{"compound": "zinc-blende MgTe", "system": "under uniaxial strain of -4.5% in the [111] direction", "method": "r2SCAN meta-GGA", "50th-percentile optical transition energy [eV]": 5.564, "E_strain [meV per atom]": 10.46, "tension-positive uniaxial stress [GPa]": -2.135}
{"compound": "TaWS2Se2", "space_group": "R3m", "method": "optB88-vdW", "remark": "doubtful: it includes the strain energy of another functional's geometry", "E_f [eV per atom]": -0.95}
{"compound": "Mo2NiPt", "space_group": "Pmm2", "system": "at 4 GPa", "method": "r2SCAN meta-GGA", "a-axis lattice constant [Å]": 2.675, "length of lattice vector b [Å]": 4.335, "unit cell dimension c [Å]": 4.806, "crystal density [g cm⁻³]": 13.28, "average distance from each atom to its closest neighbor [Å]": 2.662, "shortest Mo–X distance (X in the first shell) [Å]": 2.667}
{"compound": "Au6Si2O7", "space_group": "C2/m", "method": "AM05", "density of states N(E) averaged over approximately E_F ± 0.4 eV [states/eV per atom]": 0.139}